DFT results

amorphous InGaZnO₄ quenched at 270 K/ps, O atom (bonded to 2 In, 1 Ga and 1 Zn at 1.85 to 2.57 Å), non-defective cell, melt-quench realization 6
functional: HSE06 on r2SCAN geometries
remark: such values missed their lab check; a learned potential made the glass
C_Q (e²qQ/h) of ¹⁷O: 2.16 MHz